DFT results

Q: What does B2GP-PLYP-D3(BJ)//ωB97X-D3(BJ) give for the gas-phase ion-pair formation e⁻ + MeN=CH2 → CH2NCH2⁺ + H⁻ + e⁻ (parent molecule: N-methylmethanimine) (remark: not checked against measurements)?
A: The thermodynamic threshold (T = 0 K) is 9.96 eV.

Task: estimate the PBE0-D3(BJ)//ωB97X-D3(BJ) result for the gas-phase dissociative electron attachment e⁻ + Si(CH2SiMe3)Cl3 → SiCl3⁻ + CH2SiMe3 (remark: not checked against measurements).
Answer: thermodynamic threshold (T = 0 K) 1.14 eV

Task: estimate the ωB97M-V//ωB97X-D3(BJ) result for the gas-phase dissociative ionization e⁻ + SnCl2I → SnClI⁺ + Cl + 2 e⁻ (remark: not checked against measurements).
Answer: thermodynamic threshold (T = 0 K) 11.18 eV

Q: What does ωB97M-V//ωB97X-D3(BJ) give for the gas-phase dissociative electron attachment e⁻ + Si(NMe2)(OEt) → Si(NMe2) + OEt⁻ (remark: not checked against measurements)?
A: The thermodynamic threshold (T = 0 K) is 3.04 eV.

Q: What does B2GP-PLYP-D3(BJ)//ωB97X-D3(BJ) give for the gas-phase dissociative ionization e⁻ + EtOH → CH3CHOH⁺ + H + 2 e⁻ (parent molecule: ethanol) (remark: this method's mean absolute error is over its lab check's limit)?
A: The thermodynamic threshold (T = 0 K) is 10.60 eV.

Q: What does r2SCAN-D4//ωB97X-D3(BJ) give for the gas-phase electron-impact dissociative ionization NbF4(NCO) + e⁻ → NCO⁺ + NbF4 + 2e⁻ (remark: not checked against measurements)?
A: The thermodynamic threshold (T = 0 K) is 15.71 eV.

Q: What does CCSD(T)//ωB97X-D3(BJ) give for the gas-phase dissociative ionization e⁻ + RuCl3 → RuCl2 + Cl⁺ + 2 e⁻ (remark: not checked against measurements)?
A: The thermodynamic threshold (T = 0 K) is 15.24 eV.

Task: estimate the ωB97M-V//ωB97X-D3(BJ) result for the gas-phase ion-pair formation e⁻ + Ru(allyl)I(CO)2 → Ru(allyl)(CO)2⁺ + I⁻ + e⁻ (remark: not checked against measurements).
Answer: thermodynamic threshold (T = 0 K) 6.35 eV

Q: What does B2GP-PLYP-D3(BJ)//ωB97X-D3(BJ) give for the gas-phase dissociative electron attachment e⁻ + Ta(NEt)H3 → TaH3 + NEt⁻ (remark: not checked against measurements)?
A: The thermodynamic threshold (T = 0 K) is 6.68 eV.

Task: estimate the CCSD(T)//ωB97X-D3(BJ) result for the gas-phase dissociative electron attachment e⁻ + PH2(OMe) → PH2⁻ + OCH3 (remark: not checked against measurements).
Answer: thermodynamic threshold (T = 0 K) 2.16 eV

Task: estimate the ωB97M-V//ωB97X-D3(BJ) result for the dissociative attachment process e + RuOI → O + RuI⁻ in the gas phase (remark: not checked against measurements; a ground state's spin is unsure).
Answer: thermodynamic threshold (T = 0 K) 2.94 eV

Task: estimate the r2SCAN-D4//ωB97X-D3(BJ) result for the gas-phase dissociative electron attachment e⁻ + InCl(OMe) → In(OMe)⁻ + Cl (remark: not checked against measurements).
Answer: thermodynamic threshold (T = 0 K) 1.95 eV

Task: estimate the CCSD(T)//ωB97X-D3(BJ) result for the gas-phase ion-pair formation e⁻ + AlH(NH3) → AlH⁻ + NH3⁺ + e⁻ (remark: not checked against measurements).
Answer: thermodynamic threshold (T = 0 K) 10.45 eV

Q: What does r2SCAN-D4//ωB97X-D3(BJ) give for the gas-phase dissociative ionization e⁻ + borazine → H5B3N3 (SMILES [B]1NBNBN1) + H⁺ + 2 e⁻ (remark: not checked against measurements)?
A: The thermodynamic threshold (T = 0 K) is 17.98 eV.

Q: What does B2GP-PLYP-D3(BJ)//ωB97X-D3(BJ) give for the gas-phase dissociative electron attachment e⁻ + CoOF2 → CoF2⁻ + O (remark: not checked against measurements; spin-contaminated)?
A: The thermodynamic threshold (T = 0 K) is 0.74 eV.

Task: estimate the B2GP-PLYP-D3(BJ)//ωB97X-D3(BJ) result for ion-pair production in the gas phase (e + SiHF2 → SiHF⁺ + F⁻ + e) (remark: not checked against measurements).
Answer: thermodynamic threshold (T = 0 K) 11.21 eV

Task: estimate the CCSD(T)//ωB97X-D3(BJ) result for the gas-phase dissociative electron attachment e⁻ + SnHI2 → SnHI⁻ + I (remark: not checked against measurements).
Answer: thermodynamic threshold (T = 0 K) -0.31 eV

Task: estimate the ωB97M-V//ωB97X-D3(BJ) result for dissociative electron capture by InO to give In + O⁻ in the gas phase (remark: not checked against measurements).
Answer: thermodynamic threshold (T = 0 K) 1.89 eV

Q: What does ωB97M-V//ωB97X-D3(BJ) give for the electron-induced loss of a singly charged fluorine cation from gas-phase TiHF2 leaving neutral TiHF and 2 free electrons (remark: not checked against measurements)?
A: The thermodynamic threshold (T = 0 K) is 23.76 eV.

Q: What does B2GP-PLYP-D3(BJ)//ωB97X-D3(BJ) give for the gas-phase dissociative electron attachment e⁻ + AsCl2(NEt2) → AsCl2⁻ + NEt2 (remark: not checked against measurements; a ground state's spin is unsure)?
A: The thermodynamic threshold (T = 0 K) is 0.89 eV.

Q: What does B2GP-PLYP-D3(BJ)//ωB97X-D3(BJ) give for the gas-phase dissociative ionization e⁻ + InCl2(OSiMe3) → InCl(OSiMe3)⁺ + Cl + 2 e⁻ (remark: not checked against measurements)?
A: The thermodynamic threshold (T = 0 K) is 11.18 eV.

Q: What does ωB97M-V//ωB97X-D3(BJ) give for the gas-phase dissociative electron attachment e⁻ + Si(O)MeCl → SiOCl⁻ + CH3 (remark: not checked against measurements)?
A: The thermodynamic threshold (T = 0 K) is 0.48 eV.

Q: What does B2GP-PLYP-D3(BJ)//ωB97X-D3(BJ) give for the electron-induced loss of a singly charged fluorine cation from gas-phase CoF2(NH2) leaving neutral CoF(NH2) and 2 free electrons (remark: not checked against measurements)?
A: The thermodynamic threshold (T = 0 K) is 20.60 eV.

Q: What does ωB97M-V//ωB97X-D3(BJ) give for the dissociative attachment process e + NiHBr → Br + NiH⁻ in the gas phase (remark: not checked against measurements; a ground state's spin is unsure)?
A: The thermodynamic threshold (T = 0 K) is 2.40 eV.